Computed values

formula & case & theory & remark & result \\
\hline
orthorhombic SiSe₂ & phosphorus replacing silicon & DFT-HSE06 & - & zero phonon line (hole capture at charge 0) 1.49 eV; relaxation energy (hole capture at charge 0) 0.46 eV; mean phonon energy (hole capture at charge 0) 29 meV; lower bound on the Huang Rhys factor (hole capture at charge 0) 15.6; classical barrier to nonradiative capture (hole capture at charge 0) 0.58 eV; emission peak if radiative (hole capture at charge 0) 1.03 eV \\
alpha-CuAlCl₄ & chlorine interstitial & r²SCAN with HSE06 band edges & further charges may be stable & zero phonon line (electron capture at charge 0) 2.40 eV; relaxation energy (electron capture at charge 0) 0.50 eV; mean phonon energy (electron capture at charge 0) 37 meV; classical barrier to nonradiative capture (electron capture at charge 0) 1.79 eV; emission peak if radiative (electron capture at charge 0) 1.90 eV; emission width at 300 K (electron capture at charge 0) 0.41 eV \\